PdPtZrMg in No. 216, neutral Pd-on-Zr antisite (Pd_Zr), 32 atoms/cell
functional: r2SCAN
mean outward relaxation of the nearest neighbours around the defect: 0.054 angstrom
maximum host-atom displacement: 0.119 angstrom

Ti5Au2Al in I4/mmm, neutral Al-on-Ti antisite (next to 2 Al, 4 Au and 6 Ti), 32-atom cell
functional: r2SCAN
mean outward relaxation of the nearest neighbours around the defect: 0.005 angstrom
maximum host-atom displacement: 0.055 angstrom

HfAsO4F in No. 12, neutral F vacancy defect (v_F), 28 atoms/cell
functional: HSE06
mean outward relaxation of the nearest neighbours around the defect: -0.203 angstrom
maximum host-atom displacement: 0.986 angstrom

Ni3CuY2Ge4 in No. 115, neutral Ge vacancy defect (v_Ge) (site 1 of 3), 30 atoms/cell
functional: r2SCAN
mean outward relaxation of the nearest neighbours around the defect: -0.097 angstrom
maximum host-atom displacement: 0.097 angstrom

Sn2CdI6 in No. 12, neutral I vacancy defect (v_I) (next to 2 Cd and 1 Sn), 27 atoms/cell
functional: rVV10
mean outward relaxation of the nearest neighbours around the defect: 0.048 angstrom
maximum host-atom displacement: 0.418 angstrom

NaAgGa2S4 in I-4, neutral Ga vacancy (site 1 of 2), 32-atom cell
functional: r2SCAN
mean outward relaxation of the nearest neighbours around the defect: -0.090 angstrom
maximum host-atom displacement: 0.145 angstrom

BaHBr2 in No. 10, neutral H vacancy defect (v_H), 32 atoms/cell
functional: HSE06
mean outward relaxation of the nearest neighbours around the defect: -0.363 angstrom
maximum host-atom displacement: 0.363 angstrom

Si3As4 in No. 215, neutral As vacancy defect (v_As), 28 atoms/cell
functional: r2SCAN
mean outward relaxation of the nearest neighbours around the defect: -0.535 angstrom
maximum host-atom displacement: 1.601 angstrom

Ir3Ru3V2 in No. 6, neutral Ir vacancy defect (Va_Ir) (site 2 of 3), 32 atoms/cell
functional: r2SCAN
mean outward relaxation of the nearest neighbours around the defect: -0.017 angstrom
maximum host-atom displacement: 0.071 angstrom

PtCoCa2N in No. 123, neutral Co-on-Pt antisite (Co_Pt), 30 atoms/cell
functional: r2SCAN
remark: doubtful
mean outward relaxation of the nearest neighbours around the defect: 0.050 angstrom
maximum host-atom displacement: 0.068 angstrom

AlAg12Mg3 in No. 123, neutral Ag vacancy defect (v_Ag) (site 4 of 5), 32 atoms/cell
functional: r2SCAN
mean outward relaxation of the nearest neighbours around the defect: -0.039 angstrom
maximum host-atom displacement: 0.111 angstrom

VSi2 in No. 139, neutral Si vacancy defect (Va_Si), 27 atoms/cell
functional: r2SCAN
mean outward relaxation of the nearest neighbours around the defect: 0.000 angstrom
maximum host-atom displacement: 0.059 angstrom